monoclinic La₃Ge₂Cl (C2/m, no. 12); r2SCAN; shear modulus 30 GPa; Young's modulus 76 GPa
Ti3Sn (Cmcm); PBEsol; shear modulus 45 GPa; Young's modulus 122 GPa
tetragonal RbNi₄As₃ (P4/mmm, no. 123); PBEsol; shear modulus 27 GPa; Young's modulus 71 GPa
Fe13Co3 (Pm-3m); r2SCAN; shear modulus 90 GPa; Young's modulus 233 GPa
SnGe3 (P-4m2); r²SCAN+rVV10; shear modulus 42 GPa; Young's modulus 104 GPa
Cd2TeSe (R3m); r2SCAN; shear modulus 15 GPa; Young's modulus 39 GPa
trigonal SrMg₂Bi₂ (P3̄m1, no. 164); r2SCAN; shear modulus 26 GPa; Young's modulus 62 GPa
orthorhombic TbMoFe₁₁ (Imm2, no. 44); r2SCAN; shear modulus 77 GPa; Young's modulus 197 GPa
tetragonal Cd₄BeSe₅ (I4̄, no. 82); r2SCAN; shear modulus 20 GPa; Young's modulus 54 GPa
rhombohedral NiGe(BO₃)₂ (R3̄, no. 148); r²SCAN+U; shear modulus 111 GPa; Young's modulus 281 GPa
monoclinic Ba₃P₁₄ (P2₁/c, no. 14); r2SCAN; shear modulus 13 GPa; Young's modulus 33 GPa
tetragonal Hf₂Au (I4/mmm, no. 139); r2SCAN; shear modulus 66 GPa; Young's modulus 171 GPa
orthorhombic MgNi₃Si₂ (Imma, no. 74); r2SCAN; shear modulus 73 GPa; Young's modulus 190 GPa
Ce3Ga (Pm-3m); r2SCAN; shear modulus 32 GPa; Young's modulus 76 GPa
orthorhombic Tm₅URu₆ (Immm, no. 71); r2SCAN; shear modulus 38 GPa; Young's modulus 104 GPa
Tm2Te3 (Fddd); r2SCAN; shear modulus 25 GPa; Young's modulus 60 GPa
CuNbO3F (P-1); r²SCAN+U; shear modulus 45 GPa; Young's modulus 117 GPa
rhombohedral ordered Ga₀.₂₅Al₁.₇₅O₃ (R3̄, no. 148); r²SCAN+rVV10; shear modulus 157 GPa; Young's modulus 391 GPa
orthorhombic YAgAl₂ (Cmcm, no. 63); r2SCAN; shear modulus 55 GPa; Young's modulus 137 GPa
2H-cuprous chromite; r²SCAN+U; shear modulus 57 GPa; Young's modulus 155 GPa
cubic Sc₃TaOs₄ (Im3̄m, no. 229); r2SCAN; shear modulus 103 GPa; Young's modulus 266 GPa
YTh3 (Pm-3m); r²SCAN+rVV10; shear modulus 35 GPa; Young's modulus 85 GPa
monoclinic Na₂ZnSnO₄ (P2/m, no. 10); r2SCAN; shear modulus 63 GPa; Young's modulus 158 GPa
tetragonal YIn₂Sn (P4/mmm, no. 123); PBEsol; shear modulus 25 GPa; Young's modulus 67 GPa